r2SCAN run on Cs₂RbKRu₂O₈ in No. 164 finished: crystallographic density Dx = 4.08 g/cc, signed distance to the hull of all other phases (positive above) = 26 meV/atom, cohesive energy = 4.18 eV/atom
r²SCAN+rVV10 run on NaLaHf₂O₆ in No. 225 finished: crystallographic density Dx = 7.52 g/cc, signed distance to the hull of all other phases (positive above) = 139 meV/atom, cohesive energy = 7.04 eV/atom
r²SCAN+D4 run on PtSeI in P21/m finished: crystallographic density Dx = 7.68 g/cc
r2SCAN run on BaPt₂Zn₃ in No. 191, no spin finished: crystallographic density Dx = 10.24 g/cc, cohesive energy = 3.57 eV/atom, DOS at the Fermi level = 0.33 per eV per atom